Co5Ge (P-3m1) was studied in DFT-HSE06, where its volume equals 12.0 Å³/atom.
Within DFT-PBEsol, In5GaAs2Sb4 (Pm) (+0.5% uniaxial strain along [010]) is found to have a volume of 25.2 Å³/atom.
Within DFT-r2SCAN, ordered Cs1.5Na1.5As (P3m1) is found to have a volume of 38.9 Å³/atom.
Ba2SrAl2As4 (C2/m) was studied in DFT-r2SCAN, where its volume equals 28.4 Å³/atom.
zinc-blende BeS (F-43m) (+1% biaxial strain in the (001) plane) was studied in DFT-r2SCAN, where its volume equals 14.6 Å³/atom.
Within DFT-r2SCAN, SbAl3N2P2 (P3m1) is found to have a volume of 15.7 Å³/atom.
Within r2SCAN+D3(BJ), CCl2Se4 (Pna2_1) (remark: doubtful: it relaxed to a cell whose proportions differ from the given one's by over 8%) is found to have a volume of 25.3 Å³/atom.
Cd3CaO4 (Cmmm) ((001) plane strained biaxially by -0.5%) was studied in DFT-r2SCAN, where its volume equals 13.2 Å³/atom.